As measured, ZnCl2 (Pna21) has a density of 2.98 g/cm³ (δ, calculated from lattice parameters). As measured, ZnCl2 (phase not stated) has a cohesive energy of 2.73 eV per atom (heats of formation). Calculations on ZnCl2 in Pna21 with r2SCAN+rVV10 yield a crystal density of 3.12 g/cm^3, a signed distance to the hull of all other phases (positive above) of -736 meV per atom and a cohesive energy of 2.86 eV per atom. Calculations on Ta7Bi in Pm-3 with r2SCAN yield a crystal density of 16.28 g/cm^3, a signed distance to the hull of all other phases (positive above) of 63 meV per atom, a cohesive energy of 7.19 eV per atom and a DOS at the Fermi level of 0.45 per eV per atom. As measured, LiAlH4 (P21/c) has a cohesive energy of 1472.7 kJ/mol (standard enthalpy of atomisation at 298 K). As measured, LiAlH4 (monoclinic, P21/c) has a density of 0.917 g/cm³. With r2SCAN, we obtain for LiAlH<sub>4</sub> in No. 65 a crystal density of 1.22 g/cm^3, a signed distance to the hull of all other phases (positive above) of 9 meV per atom and a cohesive energy of 2.64 eV per atom. Calculations on CaZrF<sub>6</sub> in No. 11 (non-spin-polarized) with r2SCAN yield a crystal density of 4.24 g/cm^3 and a cohesive energy of 5.78 eV per atom. Calculations on K2LuSbSe4 in P2/m with r2SCAN+rVV10 yield a crystal density of 5.10 g/cm^3, a signed distance to the hull of all other phases (positive above) of 11 meV per atom and a cohesive energy of 3.90 eV per atom. With PBE, we obtain for La<sub>3</sub>Sn in No. 221 a crystal density of 6.92 g/cm^3, a signed distance to the hull of all other phases (positive above) of -16 meV per atom, a cohesive energy of 4.45 eV per atom and a DOS at the Fermi level of 1.46 per eV per atom. Calculations on Zr<sub>2</sub>HS<sub>3</sub>Br<sub>3</sub> in No. 8 with r2SCAN+rVV10 yield a crystal density of 3.82 g/cm^3, a signed distance to the hull of all other phases (positive above) of 50 meV per atom and a cohesive energy of 4.50 eV per atom. Calculations on KCrTe3 in Cmcm with r2SCAN+rVV10 yield a crystal density of 5.07 g/cm^3, a cohesive energy of 3.06 eV per atom and a DOS at the Fermi level of 0.26 per eV per atom. Calculations on Sb<sub>2</sub>PoTe<sub>2</sub> in No. 166 with r2SCAN+rVV10 yield a crystal density of 7.01 g/cm^3, a signed distance to the hull of all other phases (positive above) of 19 meV per atom and a cohesive energy of 2.69 eV per atom. Calculations on Ni<sub>3</sub>Al<sub>7</sub> in No. 229 with r2SCAN yield a crystal density of 4.22 g/cm^3, a signed distance to the hull of all other phases (positive above) of 34 meV per atom, a cohesive energy of 4.36 eV per atom and a DOS at the Fermi level of 0.26 per eV per atom. Experimentally, LiZnVO4 (spinel, Fd-3m) has a density of 4.34 g/cm³ (high-pressure spinel form, X-ray density). Calculations on monoclinic LiZnVO4 in Pc with r2SCAN yield a crystal density of 3.41 g/cm^3, a signed distance to the hull of all other phases (positive above) of 31 meV per atom and a cohesive energy of 5.02 eV per atom. In the lab, SrThO3 (Pnma) shows a density of 7.07 g/cm³ (orthorhombic perovskite, theoretical density). Calculations on SrThO<sub>3</sub> in No. 62 with r2SCAN yield a crystal density of 7.19 g/cm^3, a signed distance to the hull of all other phases (positive above) of 76 meV per atom and a cohesive energy of 6.88 eV per atom. With r2SCAN, we obtain for KPt2 in Fd-3m a crystal density of 12.26 g/cm^3, a signed distance to the hull of all other phases (positive above) of 46 meV per atom, a cohesive energy of 4.35 eV per atom and a DOS at the Fermi level of 0.36 per eV per atom. With r2SCAN, we obtain for MgPd<sub>5</sub>Al<sub>3</sub>Si in No. 160 a crystal density of 7.71 g/cm^3, a cohesive energy of 4.53 eV per atom and a DOS at the Fermi level of 0.298 per eV per atom. Calculations on K<sub>2</sub>TeOF<sub>4</sub> in No. 63 with r2SCAN yield a crystal density of 3.53 g/cm^3, a signed distance to the hull of all other phases (positive above) of 9 meV per atom and a cohesive energy of 3.74 eV per atom. Calculations on CaHg5TlF in P4/nmm with r2SCAN+rVV10 yield a crystal density of 11.46 g/cm^3, a signed distance to the hull of all other phases (positive above) of 27 meV per atom, a cohesive energy of 2.06 eV per atom and a DOS at the Fermi level of 0.33 per eV per atom. With r2SCAN, we obtain for Ni<sub>5</sub>Be<sub>3</sub>Si<sub>4</sub> in No. 160 a crystal density of 5.53 g/cm^3, a signed distance to the hull of all other phases (positive above) of 9 meV per atom, a cohesive energy of 4.90 eV per atom and a DOS at the Fermi level of 0.29 per eV per atom. With r2SCAN+U, we obtain for Li<sub>3</sub>CrF<sub>4</sub> in No. 123 a crystal density of 2.66 g/cm^3, a signed distance to the hull of all other phases (positive above) of 339 meV per atom and a DOS at the Fermi level of 0.13 per eV per atom. With r2SCAN, we obtain for CsRb<sub>2</sub>LuF<sub>6</sub> in No. 14 a crystal density of 4.55 g/cm^3, a signed distance to the hull of all other phases (positive above) of 20 meV per atom and a cohesive energy of 4.71 eV per atom. Calculations on Cd<sub>5</sub>Te<sub>4</sub>Cl<sub>2</sub> in No. 5 with r2SCAN+rVV10 yield a crystal density of 5.44 g/cm^3, a signed distance to the hull of all other phases (positive above) of 20 meV per atom and a cohesive energy of 2.50 eV per atom. With r2SCAN, we obtain for LuRh<sub>6</sub>SiAs<sub>3</sub> in No. 187 a crystal density of 10.48 g/cm^3, a signed distance to the hull of all other phases (positive above) of -27 meV per atom, a cohesive energy of 5.41 eV per atom and a DOS at the Fermi level of 0.46 per eV per atom. With r2SCAN, we obtain for NaLiPb<sub>2</sub>F<sub>6</sub> in No. 146 a crystal density of 6.59 g/cm^3, a signed distance to the hull of all other phases (positive above) of 31 meV per atom and a cohesive energy of 4.08 eV per atom. With r2SCAN+rVV10, we obtain for NaNbO<sub>2</sub>F<sub>2</sub> in No. 14 a crystal density of 3.97 g/cm^3, a signed distance to the hull of all other phases (positive above) of -19 meV per atom and a cohesive energy of 5.68 eV per atom. With r2SCAN, we obtain for BiInTeSe<sub>2</sub> in No. 160 a crystal density of 6.61 g/cm^3, a signed distance to the hull of all other phases (positive above) of 71 meV per atom and a cohesive energy of 2.85 eV per atom. Calculations on NaSrBe2Ge2 in P63/mmc with r2SCAN yield a crystal density of 3.65 g/cm^3, a signed distance to the hull of all other phases (positive above) of 160 meV per atom, a cohesive energy of 3.20 eV per atom and a DOS at the Fermi level of 0.44 per eV per atom. Calculations on BaNiSb<sub>3</sub> in No. 221 with r2SCAN+rVV10 yield a crystal density of 6.83 g/cm^3, a signed distance to the hull of all other phases (positive above) of 344 meV per atom, a cohesive energy of 3.41 eV per atom and a DOS at the Fermi level of 0.78 per eV per atom. Calculations on LiSnCl3 in R-3 with PBE yield a crystal density of 2.92 g/cm^3, a signed distance to the hull of all other phases (positive above) of 44 meV per atom and a cohesive energy of 3.15 eV per atom. When RuO2 (P42/mnm) is measured, the cohesive energy is 5.02 eV per atom (heats of formation). When RuO2 (tetragonal, P42/mnm) is measured, the density is 6970 kg/m³, or 6.97 g/cm³ (298 K). With r2SCAN, we obtain for RuO<sub>2</sub> in No. 205 a crystal density of 7.76 g/cm^3, a signed distance to the hull of all other phases (positive above) of 74 meV per atom, a cohesive energy of 5.11 eV per atom and a DOS at the Fermi level of 0.41 per eV per atom. With r2SCAN, we obtain for antiperovskite Ce<sub>3</sub>AlN a crystal density of 6.47 g/cm^3, a signed distance to the hull of all other phases (positive above) of -25 meV per atom, a cohesive energy of 4.94 eV per atom and a DOS at the Fermi level of 1.15 per eV per atom. With PBE, we obtain for LiRuAl<sub>2</sub> in No. 225 a crystal density of 4.91 g/cm^3, a signed distance to the hull of all other phases (positive above) of 36 meV per atom, a cohesive energy of 4.29 eV per atom and a DOS at the Fermi level of 0.39 per eV per atom. Calculations on Rb<sub>3</sub>SnSbH<sub>2</sub> in No. 160 with r2SCAN+rVV10 yield a crystal density of 3.73 g/cm^3, a signed distance to the hull of all other phases (positive above) of 37 meV per atom and a cohesive energy of 2.25 eV per atom. In experiments on Ta2O5 (phase not stated), the density is 8.02 g/cm³. In experiments on Ta2O5 (rhombic), the cohesive energy is 7.1745 eV per atom (0 K). With r2SCAN+rVV10, we obtain for λ-Ta2O5 in Pbam a crystal density of 8.58 g/cm^3, a signed distance to the hull of all other phases (positive above) of 27 meV per atom and a cohesive energy of 7.52 eV per atom.